DFT results

HSE06 on r²SCAN geometries gives the O knock-on in silica (SiO2) (α-quartz structure, bonded to 2 Si, 180-atom cell at 0 K, kicked about 3° off the line of one of its bonds, away from that neighbour, 43° from pointing at a bonded neighbour, 109° from the c axis, on a line that passes 1.1 Å from the Si atom 1.2 Å ahead, one trajectory after a recoil of 18.8 eV) (remark: not checked against measurements) an energy stored in the relaxed damage of 8.75 eV.
r2SCAN predicts that a recoiling Si atom in SiGe in F-43m (bonded to 4 Ge, 144-atom cell at 0 K, kicked about 3° off [111], 3° from pointing at a bonded neighbour, on a line that passes 0.1 Å from the Ge atom 2.4 Å ahead, one trajectory after a recoil of 15.7 eV) (remark: not checked against measurements) has an energy stored in the relaxed damage of 6.92 eV.